- NiAgCu$_{5}$ (100) in I4mm, 5.3-Å-thick slab: HSE06 average DOS within approximately ±0.2 eV of the Fermi level 0.298 states/eV per atom
- Pt$_{5}$Cu$_{6}$Zn (001) in Immm, 5.7-Å-thick slab: r2SCAN average DOS within approximately ±0.2 eV of the Fermi level 0.507 states/eV per atom